Simulation summary

Compound & System & Functional & As(4p) character of the hole left by vertical ionisation [%] & C(2p) character of the hole left by vertical ionisation [%] & As(4s) character of the hole left by vertical ionisation [%] & H(1s) character of the hole left by vertical ionisation [%] & r_rms (ionized orbital, vertical ionization) [Å] \\
\hline
gaseous As(iPr)3 & name: triisopropylarsine & ωB97M-V//ωB97X-D3(BJ) & 64 & 18 & 10 & 6 & 1.8 \\